First-principles data

ZnHf6N3 in P21/m | r²SCAN | formation energy per atom -1.20 eV per atom
SrAg2As2 in P4/nmm, #129 | r²SCAN | formation energy per atom -0.50 eV per atom
RbLiBeI4 in P21/m, #11 | r²SCAN+rVV10 | formation energy per atom -1.15 eV per atom
FeNi2Zn in Cmmm, #65 | r²SCAN | formation energy per atom -0.13 eV per atom